Calculated properties

When aqueous scission of the Si-Si bond in Si(OH)2-Si by OH⁻ together with N(CH3)4⁺ on the edge of a 10-atom silicon cage terminated with H, a cluster model of Si (100) (3 additional explicit water molecules, 1 M preassociated etchant, associative pathway) is calculated with r2SCAN-D4/SMD//B3LYP-D4 (remark: this method missed its lab check; the change with temperature is unreliable), the log10 of the Eyring rate per bond in s⁻¹ (80 °C, 1 mol/L of preassociated etchant) is 3.9. When aqueous-phase Si–N bond scission in the SiCN cluster model Si(CH3)3-NHSiH3 by HF in the presence of H3PO4 (adduct-free direct pathway, 1 M etchant as a preformed complex, 3 added explicit waters) is calculated with r2SCAN-D4/SMD//B3LYP-D4 (remark: this method missed its lab check; the change with temperature is unreliable; a lower path may exist; ωB97M-V's Si-N barriers are far below those from measured etch rates), the log10 of the Eyring rate per bond in s⁻¹ (80 °C, 1 mol/L of preassociated etchant) is 6.4 and the log10 of the Eyring rate per bond in s⁻¹ (160 °C, 1 mol/L of preassociated etchant) is 5.8. We ran LC-ωPBE-D3(BJ)/SMD//B3LYP-D4 on the Si-Si bond oxidation of SiH3-SiH3 (silicon cluster model) by HO2⁻ in aqueous solution (6 extra explicit H2O, [etchant] = 1 M, multistep oxidation pathway) (remark: this method missed its lab check; the change with temperature is unreliable) and found that its log10 of the Eyring rate per bond in s⁻¹ (80 °C, 1 mol/L of etchant) is -2.1. When Si–N bond scission by N(CH3)4⁺/OH⁻ in water for the SiH(OH)2-NHSiH3 cluster model of silicon nitride (3 additional explicit water molecules, 1 M preassociated etchant, associative pathway) is calculated with r2SCAN-D4/SMD//B3LYP-D4 (remark: this method missed its lab check; the change with temperature is unreliable; ωB97M-V's Si-N barriers are far below those from measured etch rates), the log10 of the Eyring rate per bond in s⁻¹ (80 °C, 1 mol/L of preassociated etchant) is 4.4.